Computed values

Task: estimate the rev-vdW-DF2 result for Al(CH3)Cp adsorbed on Al/Co-terminated CoAl(110).
Answer: d(Al_ads–Co_surf), shortest 2.45 Å, shortest adsorbate-surface Al-Al bond length 2.55 Å, d(C_ads–Co_surf), shortest 2.07 Å, d(C_ads–Al_surf), shortest 2.24 Å, maximum Al-C bond length within the adsorbate 2.22 Å and length of the longest C-C bond within the adsorbed species 1.52 Å

Q: What does vdW-DF2 give for AlMeCl2 adsorbed on bare Co(0001) (coverage 1.19 per nm², reacted: split into AlCH3 (on Co) and 2 × Cl (on Co), 2 Al-Cl bonds opened)?
A: The length of the shortest adsorbate-to-surface Al-Co bond is 2.46 Å.